r2SCAN+rVV10 run on bare Cu(111), reaction C8H18O3P* + H2 → OctPO3H2 + H* at a full inhibitor layer of octylphosphonic acid (bound by OctPO3H2 → PC8H18O3* + ½ H2; 5.4 per nm²), 1.48 nm² cell (remark: this method missed its lab check on layers' densities and losses) finished: adsorbed-product state energy with respect to the isolated reactants = 0.38 eV
HSE06-D3(BJ)//r2SCAN+rVV10 run on amorphous HfO2 with 6.7 OH/nm² after O-H* + Ru(cymene)(chd) → O-Ru(cymene)(chd·H)*, reaction Ru(cymene)(chd·H)* + H2 → RuH(cymene)* + chd·H2, 1.19 nm² supercell (remark: not checked against measurements; one patch of a glass that a learned potential made) finished: adsorbed-product state energy with respect to the isolated reactants = 0.91 eV, ΔE, separated reactants → separated products = 1.39 eV, desorption energy of the gaseous by-product = 0.48 eV
rev-vdW-DF2//r2SCAN+rVV10 run on bare Ru(0001), reaction [C6H5N]H* + NiCp2 → [C6H5N]Ni(C5H5)* + CpH (NiCp2 = bis(cyclopentadienyl)nickel) at a full inhibitor layer of aniline (bound by aniline → C6H6N* + ½ H2; 1.9 per nm²), less one molecule per cell,, 1.57 nm² cell (remark: not checked against measurements) finished: ΔE, separated reactants → separated products = -1.29 eV
rev-vdW-DF2//r2SCAN+rVV10 run on distorted bare cubic TaN(100) surface, reaction Ru(EtCp)2 → C14H17Ru* + H* (by C-H scission, with the H going to the surface's N; Ru(EtCp)2 = bis(ethylcyclopentadienyl)ruthenium), 1.54 nm² supercell (remark: not checked against measurements; a structure isn't fully relaxed; its electronic state is in doubt; the ideal slab's distortion is peculiar to this cell) finished: adsorbed-product state energy with respect to the isolated reactants = 0.09 eV
ωB97M-V//r2SCAN+rVV10 run on methylated amorphous SiO2 (a model of SiOCH), with 2.8 Si-CH3 and 1.4 OH per nm², carrying the product of O-H* + Mo(PhEt)2 → O-Mo(PhEt)(PhEt·H)*, reaction Mo(PhEt)(PhEt·H)* + H2 → MoH(PhEt)* + PhEt·H2, 1.45 nm² supercell (remark: not checked against measurements; one patch of a glass that a learned potential made; the precursor's own reaction is doubtful; the slab may have a lower form) finished: adsorbed-product state energy with respect to the isolated reactants = 0.74 eV, ΔE, separated reactants → separated products = 1.07 eV, desorption energy of the gaseous by-product = 0.33 eV
rev-vdW-DF2//r2SCAN+rVV10 run on amorphous InGaZnO4 film surface with an areal OH density of 6.9/nm², reaction Mo(PhEt)2 → Mo(PhEt)* + PhEt (Mo(PhEt)2 = bis(ethylbenzene)molybdenum), 1.16 nm² supercell (remark: not checked against measurements; one patch of a glass that a learned potential made; the slab has a lower form) finished: adsorbed-product state energy with respect to the isolated reactants = -0.68 eV, ΔE, separated reactants → separated products = -0.17 eV, ΔE_r for non-interacting reactants going to non-interacting products, with the surface annealed = -0.27 eV, desorption energy of the gaseous by-product = 0.51 eV
r2SCAN+rVV10 run on TiN(111) capped with a complete F layer in place of the next N layer, reaction F* + MoOCl4 → Cl* + MoOFCl3, 0.93 nm² supercell (remark: not checked against measurements; a structure isn't fully relaxed; the product isn't quite the equation's) finished: ΔE_r for non-interacting reactants going to non-interacting products, with the surface annealed = -0.28 eV
rev-vdW-DF2//r2SCAN+rVV10 run on amorphous MoO3, OH coverage 4.1 nm⁻² (native MoOx model), reaction Ru(EtCp)2 → C14H17Ru* + H* (by C-H scission; Ru(EtCp)2 = bis(ethylcyclopentadienyl)ruthenium) at a full inhibitor layer of (dimethylamino)trimethylsilane (bound by SiMe3(NMe2) + H* → SiC3H9* + C2H7N; 2.7 per nm²), less one molecule per cell,, 1.46 nm² supercell (remark: not checked against measurements; a surface atom is drawn up, over an unknown barrier; one patch of a glass that a learned potential made) finished: adsorbed-product state energy with respect to the isolated reactants = 0.03 eV
r2SCAN+rVV10 run on clean Mo(110) surface, reaction [C7H5O2]* + MoO2Cl2 → Cl* + [C7H5O2]MoO2Cl* at a full inhibitor layer of benzoic acid (bound by PhCOOH → C7H5O2* + ½ H2; 2.0 per nm²), 1.54 nm² supercell (remark: not checked against measurements) finished: adsorbed-product state energy with respect to the isolated reactants = -1.12 eV
rev-vdW-DF2//r2SCAN+rVV10 run on clean W(110) surface, reaction [C4H9S]* + SiH3(NSi2H6) → NSi2H6* + [C4H9S]SiH3 at a full inhibitor layer of butanethiol (bound by BuSH → C4H9S* + ½ H2; 6.1 per nm²), less one molecule per cell,, 1.48 nm² supercell (remark: not checked against measurements; other bonds change too; the reference layer relaxed to a lower form) finished: adsorbed-product state energy with respect to the isolated reactants = -0.62 eV, ΔE, separated reactants → separated products = -1.25 eV
rev-vdW-DF2//r2SCAN+rVV10 run on β-Si3N4(0001) (surface groups per nm²: 6.0 Si-H, 6.0 NH), reaction Si-H* + HfCp(NMe2)3 → Si-Hf(C5H5)(NMe2)2* + HNMe2 (HfCp(NMe2)3 = (cyclopentadienyl)tris(dimethylamido)hafnium), 1.50 nm² supercell (remark: not checked against measurements) finished: ΔE, separated reactants → separated products = 0.86 eV
r2SCAN+rVV10 run on H-terminated Si(110) (one H per top-layer Si atom), reaction Si-H* + Si3H8 → Si-SiH3* + SiH3(SiH3), 1.25 nm² supercell (remark: not checked against measurements) finished: adsorbed-product state energy with respect to the isolated reactants = -0.33 eV, ΔE, separated reactants → separated products = -0.14 eV, desorption energy of the gaseous by-product = 0.19 eV
optB88-vdW//r2SCAN+rVV10 run on amorphous WO3 with 4.1 OH per nm² (a model of tungsten's native oxide), carrying the product of O-H* + Ru(C6H6)(chd) → O-Ru(C6H6)(chd·H)*, reaction Ru(C6H6)(chd·H)* + H2 → RuH(C6H6)* + chd·H2, 1.46 nm² supercell (remark: not checked against measurements; one patch of a glass that a learned potential made; other bonds change too; the gaseous product is hardly bound there) finished: adsorbed-product state energy with respect to the isolated reactants = 0.34 eV
HSE06-D3(BJ)//r2SCAN+rVV10 run on hydroxylated hexagonal La2O3(0001) slab with a surface OH concentration of 10.0 nm⁻², reaction HfCl4 → HfCl3* + Cl* at a full inhibitor layer of aniline (bound by aniline + OH* → C6H6N* + H2O; 3.3 per nm²), 1.20 nm² supercell (remark: not checked against measurements; a surface atom is drawn up, over an unknown barrier; other bonds change too; the slab has a lower form; the surface has many forms, and lower ones may exist) finished: adsorbed-product state energy with respect to the isolated reactants = -1.39 eV
optB88-vdW//r2SCAN+rVV10 run on H-terminated Ge(100)-(2×1), one H per surface dimer atom, reaction Ge-H* + Ru(tmm)(CO)3 → Ge-Ru(CO)3(tmm·H)* (Ru(tmm)(CO)3 = tricarbonyl(trimethylenemethane)ruthenium), 1.28 nm² supercell (remark: not checked against measurements) finished: adsorbed-product state energy with respect to the isolated reactants = -1.27 eV